Simulation summary

[r2SCAN meta-GGA] cubic intermetallic Ti2FeCo in Fm-3m: stiffness matrix element C11 = 284 GPa, stiffness matrix element C12 = 83.2 GPa, stiffness matrix element C44 = 81.3 GPa
[r²SCAN+rVV10] trigonal palladium gold telluride Pd2AuTe6 in P-31m: stiffness matrix element C11 = 117 GPa, stiffness matrix element C12 = 44.9 GPa, stiffness matrix element C13 = 46.9 GPa, stiffness matrix element C33 = 82.2 GPa, stiffness matrix element C44 = 31.6 GPa, stiffness matrix element C15 = 19.5 GPa
[r2SCAN meta-GGA] tetragonal intermetallic Pd3CuIn2 in P4/mmm: stiffness matrix element C11 = 147 GPa, stiffness matrix element C12 = 143 GPa, stiffness matrix element C13 = 142 GPa, stiffness matrix element C33 = 165 GPa, stiffness matrix element C44 = 63.5 GPa, stiffness matrix element C66 = 75.1 GPa
[r2SCAN meta-GGA] tetragonal ordered YPt2Sn0.5Si1.5 in P-4m2: stiffness matrix element C11 = 197 GPa, stiffness matrix element C12 = 92.4 GPa, stiffness matrix element C13 = 149 GPa, stiffness matrix element C33 = 200 GPa, stiffness matrix element C44 = 53.5 GPa, stiffness matrix element C66 = 18.5 GPa
[r2SCAN meta-GGA] rhombohedral AlNb3P6O24 in R3: stiffness matrix element C11 = 200 GPa, stiffness matrix element C12 = 74.6 GPa, stiffness matrix element C13 = 72.9 GPa, stiffness matrix element C33 = 78.3 GPa, stiffness matrix element C44 = 56.7 GPa, stiffness matrix element C14 = -9.3 GPa
[r2SCAN meta-GGA] tetragonal zirconium cobalt iridium silicide Zr2CoIr3Si4 in P-4m2: stiffness matrix element C11 = 271 GPa, stiffness matrix element C12 = 167 GPa, stiffness matrix element C13 = 191 GPa, stiffness matrix element C33 = 278 GPa, stiffness matrix element C44 = 74.0 GPa, stiffness matrix element C66 = 91.4 GPa
[r2SCAN meta-GGA] CoPtSi4 in P4/mmm: stiffness matrix element C11 = 268 GPa, stiffness matrix element C12 = 99.8 GPa, stiffness matrix element C13 = 158 GPa, stiffness matrix element C33 = 254 GPa, stiffness matrix element C44 = 79.4 GPa, stiffness matrix element C66 = 35.5 GPa
[r²SCAN+rVV10] monoclinic calcium phosphinate in C2/c: stiffness matrix element C44 = 11.8 GPa, stiffness matrix element C55 = 11.4 GPa, stiffness matrix element C66 = 6.5 GPa, stiffness matrix element C15 = 4.1 GPa, stiffness matrix element C25 = 0.5 GPa, stiffness matrix element C35 = 0.7 GPa